First-principles data

formula	system	method	remark	log₁₀ of the uptake-rate ratio of TiN(100) to SiO2 at 250 °C
clean TiN(100) vs. a-SiO2 with 4.1 OH/nm²	initial uptake of MoCl5 after the inhibitor butylphosphonic acid (100 Pa; a layer with a one-molecule gap in each cell wherever it stays), p_precursor = 10 Pa	transition-state theory on r2SCAN+rVV10 (no better than guessing on published processes)	this method missed its lab check on sticking probabilities; first steps on ideal surfaces, not a film's selectivity; one patch of a glass that a learned potential made; the slab has a lower form; this approach missed its lab check on selectivity; uptake on TiN(100) is rough	0.6